r2SCAN run on LaNi2Pt2Ga6 intermetallic (space group #38) (remark: doubtful) finished: mixing energy relative to LaPt4Ga6 and LaNi4Ga6 in the P-6m2 structure = -2.719 meV/atom